Simulation summary

Sr2Ru2Ga3 (C2/m) by r²SCAN → elastic constant (C11) 103 GPa, elastic constant (C12) 32.2 GPa, elastic constant (C13) 37.3 GPa, elastic constant (C22) 129 GPa, elastic constant (C23) 93.0 GPa, elastic constant (C33) 129 GPa
Hf2S (P-3m1) by r²SCAN → elastic constant (C11) 219 GPa, elastic constant (C12) 93.2 GPa, elastic constant (C13) 101 GPa, elastic constant (C33) 221 GPa, elastic constant (C44) 100 GPa, elastic constant (C14) -40.8 GPa
CrTaSe4 (P2/m) by r²SCAN+rVV10 → elastic constant (C46) -0.6 GPa
BaRh3Cu2 (P6/mmm) by r²SCAN → elastic constant (C11) 185 GPa, elastic constant (C12) 99.9 GPa, elastic constant (C13) 92.5 GPa, elastic constant (C33) 189 GPa, elastic constant (C44) 59.6 GPa
Pd3Ge (Pnma) by r²SCAN → elastic constant (C44) 64.5 GPa, elastic constant (C55) 35.0 GPa, elastic constant (C66) 53.0 GPa
Sc6Pd5Ge (Immm) by r²SCAN → elastic constant (C44) 40.5 GPa, elastic constant (C55) 26.8 GPa, elastic constant (C66) 43.3 GPa
LaMoBO6 (P21/c) by r²SCAN → elastic constant (C46) 4.2 GPa
Mn2InCr3Se8 (R-3m) by r²SCAN → elastic constant (C11) 111 GPa, elastic constant (C12) 48.2 GPa, elastic constant (C13) 47.9 GPa, elastic constant (C33) 124 GPa, elastic constant (C44) 23.5 GPa, elastic constant (C14) 7.1 GPa
YNi2Ga5 (Immm) by r²SCAN → elastic constant (C11) 185 GPa, elastic constant (C12) 81.0 GPa, elastic constant (C13) 45.0 GPa, elastic constant (C22) 182 GPa, elastic constant (C23) 92.0 GPa, elastic constant (C33) 179 GPa
BaAl2O4 (Pnma) by r²SCAN → elastic constant (C11) 264 GPa, elastic constant (C12) 57.3 GPa, elastic constant (C13) 113 GPa, elastic constant (C22) 406 GPa, elastic constant (C23) 27.4 GPa, elastic constant (C33) 175 GPa
VNCl4 (P-1) by r²SCAN+U+rVV10 → elastic constant (C45) -0.9 GPa, elastic constant (C46) -1.1 GPa, elastic constant (C56) -3.1 GPa
KFeF3 (Cmmm) by r²SCAN+U → elastic constant (C44) 28.0 GPa, elastic constant (C55) 20.2 GPa, elastic constant (C66) 11.9 GPa
Ti2S3 (R-3) by r²SCAN → elastic constant (C15) -4.0 GPa
Rb2WCl6 (C2/m) by r²SCAN+U+rVV10 → elastic constant (C11) 32.6 GPa, elastic constant (C12) 13.7 GPa, elastic constant (C13) 10.5 GPa, elastic constant (C22) 34.2 GPa, elastic constant (C23) 9.0 GPa, elastic constant (C33) 36.5 GPa
Sr2Ni2Ag (Immm) by r²SCAN → elastic constant (C44) 21.7 GPa, elastic constant (C55) 21.7 GPa, elastic constant (C66) 37.5 GPa
Ag4Zn2Al (Cmmm) by r²SCAN → elastic constant (C44) 42.5 GPa, elastic constant (C55) 41.2 GPa, elastic constant (C66) 51.4 GPa
Sr3Cu2Ga4 (C2/m) by r²SCAN → elastic constant (C44) 27.5 GPa, elastic constant (C55) 19.1 GPa, elastic constant (C66) 29.1 GPa, elastic constant (C15) 1.3 GPa, elastic constant (C25) -12.3 GPa, elastic constant (C35) 6.7 GPa
Ba4Au3Ge (Pmm2) by r²SCAN → elastic constant (C11) 51.5 GPa, elastic constant (C12) 27.2 GPa, elastic constant (C13) 26.3 GPa, elastic constant (C22) 55.3 GPa, elastic constant (C23) 22.0 GPa, elastic constant (C33) 48.7 GPa
LaPTe (Pnma) by r²SCAN+rVV10 → elastic constant (C11) 120 GPa, elastic constant (C12) 7.1 GPa, elastic constant (C13) 38.8 GPa, elastic constant (C22) 135 GPa, elastic constant (C23) 32.9 GPa, elastic constant (C33) 80.0 GPa
La4PdSn8 (Pmm2) by r²SCAN → elastic constant (C11) 118 GPa, elastic constant (C12) 38.6 GPa, elastic constant (C13) 38.7 GPa, elastic constant (C22) 100 GPa, elastic constant (C23) 46.4 GPa, elastic constant (C33) 66.1 GPa
Ca2Au3Ga4Sn (P-4m2) by r²SCAN → elastic constant (C11) 106 GPa, elastic constant (C12) 47.8 GPa, elastic constant (C13) 70.5 GPa, elastic constant (C33) 121 GPa, elastic constant (C44) 19.8 GPa, elastic constant (C66) 22.7 GPa
Ba2La2Co4O11 (P2/m) by r²SCAN+U → elastic constant (C44) 91.0 GPa, elastic constant (C55) 67.0 GPa, elastic constant (C66) 73.8 GPa, elastic constant (C15) -0.9 GPa, elastic constant (C25) -0.2 GPa, elastic constant (C35) -0.5 GPa
LaAu3Zn2 (Cmcm) by r²SCAN → elastic constant (C11) 103 GPa, elastic constant (C12) 70.3 GPa, elastic constant (C13) 72.9 GPa, elastic constant (C22) 93.5 GPa, elastic constant (C23) 79.3 GPa, elastic constant (C33) 142 GPa
Ag5SeF4 (I4/m) by r²SCAN → elastic constant (C11) 110 GPa, elastic constant (C12) 66.3 GPa, elastic constant (C13) 56.7 GPa, elastic constant (C33) 109 GPa, elastic constant (C44) 1.1 GPa, elastic constant (C66) 4.1 GPa